DFT results

According to HSE06, Cs2TeO2F4 (space group I4/mmm) (at 2 GPa) (remark: doubtful: two programs disagree under PBEsol) has a lattice constant a of 6.100 Å, an average nearest-neighbor distance of 2.152 Å, a shortest F nearest-neighbour distance of 1.936 Å, a distance from F to its farthest first-shell neighbor of 1.936 Å and a ΔV/V_0 of -9.791 %.